Computed values

ScTiTaO6 [P42nm] | GAM | hole mass (harmonic mean over directions) 2.344 m_e
LaGa3 [P63/mmc], neutral Ga vacancy (VGa), cell size N_atoms = 24 | HSEsol | density of states within about 0.4 eV of the Fermi level 0.323 states/eV per atom